First-principles data

compound & case & method & remark & log₁₀ of the second-order rate constant (cm³ molecule⁻¹ s⁻¹) in the infinite-pressure limit at 100 °C & log₁₀ of the second-order rate constant (cm³ molecule⁻¹ s⁻¹) in the infinite-pressure limit at 200 °C & log₁₀ of the second-order rate constant (cm³ molecule⁻¹ s⁻¹) in the infinite-pressure limit at 300 °C & log₁₀ of the second-order rate constant (cm³ molecule⁻¹ s⁻¹) in the infinite-pressure limit at 400 °C \\
\hline
gas-phase silylation Ti(CH3)2Cp2 + SiH4 → Ti(SiH3)(CH3)Cp2 + CH4 & - & transition-state theory with Eckart tunneling on PBE0-D3(BJ)//ωB97X-D3(BJ) & not checked against measurements & -28.4 & -25.5 & -23.6 & -22.2 \\
gas-phase protolysis Ru(acac)2(CO)2 + H2O2 → Ru(acac)(OOH)(CO)2 + Hacac & Hacac: acetylacetone (enol), acac: acetylacetonate & transition-state theory with Eckart tunneling on PBE0-D3(BJ)//ωB97X-D3(BJ) & the same calculation in ωB97M-V missed its lab check on rates; part of the path wasn't followed, so the barrier may be higher & -19.5 & -17.4 & -16.7 & -16.3 \\
the gas-phase protolysis SiHCl2OCH3 + CH3OH → SiHCl(OCH3)2 + HCl & - & transition-state theory with Eckart tunneling on PW6B95-D3(BJ)//ωB97X-D3(BJ) & the same calculation in ωB97M-V missed its lab check on rates; part of the path wasn't followed, so the barrier may be higher & -21.9 & -20.4 & -19.4 & -18.6 \\
oxidative addition reaction RuCl₂(CO)₂ + HI → RuHCl₂I(CO)₂ in the gas phase & - & transition-state theory with Eckart tunneling on PBE0-D3(BJ)//ωB97X-D3(BJ) & the same calculation in ωB97M-V missed its lab check on rates; one step's saddle wasn't found in DFT; may be far slower at low pressure & -22.8 & -20.7 & -19.3 & -18.3 \\
the gas-phase protolysis Cu(iPr-amd) + (CH3)2NNH2 → Cu(CH3N(CH3)NH) + HiPr-amd & HiPr-amd: N,N'-diisopropylacetamidine, iPr-amd: N,N'-diisopropylacetamidinate & transition-state theory with Eckart tunneling on PBE0-D3(BJ)//ωB97X-D3(BJ) & the same calculation in ωB97M-V missed its lab check on rates; in ωB97M-V at 300 °C it's limited by the products' separation, so only an upper bound; overstated, as the saddle lies below the reactants & -14.1 & -12.9 & -12.2 & -11.6 \\
gas-phase abstraction WH2Cp2 + O → WHCp2 + OH & - & transition-state theory with Eckart tunneling on r2SCAN-D4//ωB97X-D3(BJ) & not checked against measurements; in ωB97M-V at 300 °C it's limited by collisions, so only an upper bound; the pair may lose H2 instead; overstated, as the saddle lies below the reactants; the pair may be trapped as a complex; strong spin-orbit coupling is left out & -9.2 & -9.2 & -9.2 & -9.1 \\
gas-phase protolysis SiH(N(CH3)2)3 + HI → SiHI(N(CH3)2)2 + HN(CH3)2 & - & transition-state theory with Eckart tunneling on ωB97M-V//ωB97X-D3(BJ) & this method missed its lab check on rates; overstated, as the saddle lies below the reactants & -12.9 & -13.2 & -13.3 & -13.4 \\
protolytic elimination of H₂ from SiHCl₃ + PH₃ to form PH₂SiCl₃ in the gas phase & - & transition-state theory with Eckart tunneling on PBE0-D3(BJ)//ωB97X-D3(BJ) & the same calculation in ωB97M-V missed its lab check on rates & -41.5 & -35.8 & -32.0 & -29.2 \\
the gas-phase protolysis SiH3N(CH3)2 + (CH3)3CNH2 → SiH2(N(CH3)2)(NHC(CH3)3) + H2 & - & transition-state theory with Eckart tunneling on PBE0-D3(BJ)//ωB97X-D3(BJ) & the same calculation in ωB97M-V missed its lab check on rates & -32.6 & -29.3 & -27.1 & -25.4 \\
gas-phase ligand exchange Rh(EtCp)(chd) + AlH3 → RhH(chd) + AlH2(EtCp) & chd: 1,3-cyclohexadiene & transition-state theory with Eckart tunneling on PW6B95-D3(BJ)//ωB97X-D3(BJ) & not checked against measurements; in ωB97M-V at 300 °C it's limited by the products' separation, so only an upper bound & -26.8 & -22.4 & -19.6 & -17.5 \\
gas-phase protolysis Ru(Me-amd)2(CO)2 + HI → Ru(Me-amd)I(CO)2 + HMe-amd & HMe-amd: N,N'-dimethylacetamidine, Me-amd: N,N'-dimethylacetamidinate & transition-state theory with Eckart tunneling on PW6B95-D3(BJ)//ωB97X-D3(BJ) & the same calculation in ωB97M-V missed its lab check on rates; overstated, as the saddle lies below the reactants; the pair may be trapped as a complex & -9.8 & -10.4 & -11.0 & -11.4 \\
protolytic elimination of CH₄ from AlH(CH₃)₂ + H₂O₂ to form AlH(CH₃)(OOH) in the gas phase & - & transition-state theory with Eckart tunneling on r2SCAN-D4//ωB97X-D3(BJ) & the same calculation in ωB97M-V missed its lab check on rates; overstated, as the saddle lies below the reactants & -11.0 & -11.6 & -12.0 & -12.2 \\
the gas-phase protolysis Ta(OH)Br4 + H2O → Ta(OH)2Br3 + HBr & - & transition-state theory with Eckart tunneling on CCSD(T)//ωB97X-D3(BJ) & the same calculation in ωB97M-V missed its lab check on rates; its basis overbinds saddles with such heavy atoms, so the barrier is probably too low & -14.5 & -14.3 & -14.2 & -14.0 \\
oxidative addition reaction IrCl(CO)₃ + HI → IrHClI(CO)₃ in the gas phase & - & transition-state theory with Eckart tunneling on ωB97M-V//ωB97X-D3(BJ) & this method missed its lab check on rates; may be far slower at low pressure & -18.6 & -17.6 & -17.0 & -16.5 \\
protolytic elimination of HF from Ru(NH₂)F₄ + NH₃ to form Ru(NH₂)₂F₃ in the gas phase & - & transition-state theory with Eckart tunneling on PW6B95-D3(BJ)//ωB97X-D3(BJ) & the same calculation in ωB97M-V missed its lab check on rates; overstated, as the saddle lies below the reactants & -10.0 & -10.7 & -11.2 & -11.6 \\
protolytic elimination of HCl from SiCl₄ + CH₃SH to form SiCl₃SCH₃ in the gas phase & - & transition-state theory with Eckart tunneling on ωB97M-V//ωB97X-D3(BJ) & this method missed its lab check on rates & -32.6 & -28.7 & -26.1 & -24.2 \\
gas-phase reaction Hf(CH3)2Cp2 + Si(OH)3(Si(OH)3) → Hf(Si(OH)3)(CH3)2Cp + Si(OH)3(cyclo[CHCHCHCHCH]) & second reactant: a molecular model of an oxygen vacancy, which is an Si-Si bond; surface modeled: silica & transition-state theory with Eckart tunneling on r2SCAN-D4//ωB97X-D3(BJ) & not checked against measurements; another of the model's groups binds in the highest saddle, which may lie too low; part of the path wasn't followed, so the barrier may be higher; a far lower saddle may exist & -34.5 & -30.9 & -28.6 & -27.0 \\
bimolecular gas-phase abstraction step Cl + Ga(C₂H₅)₃ → Ga(CH₃CH)(C₂H₅)₂ + HCl & - & transition-state theory with Eckart tunneling on r2SCAN-D4//ωB97X-D3(BJ) & in ωB97M-V at 300 °C it's limited by collisions, so only an upper bound; overstated, as the saddle lies below the reactants; the pair may be trapped as a complex & -9.4 & -9.3 & -9.3 & -9.3 \\
protolytic elimination of HBr from SiHBr₃ + H₂ to form SiH₂Br₂ in the gas phase & - & transition-state theory with Eckart tunneling on ωB97M-V//ωB97X-D3(BJ) & this method missed its lab check on rates & -43.4 & -36.6 & -32.2 & -29.1 \\
the gas-phase silylation Sc(Me-amd)Cp2 + Si2H6 → Sc(SiH3)Cp2 + SiH3N(C(CH3)(NCH3))(CH3) & Me-amd: N,N'-dimethylacetamidinate & transition-state theory with Eckart tunneling on PBE0-D3(BJ)//ωB97X-D3(BJ) & not checked against measurements; part of the path wasn't followed, so the barrier may be higher & -29.1 & -26.6 & -24.9 & -23.7 \\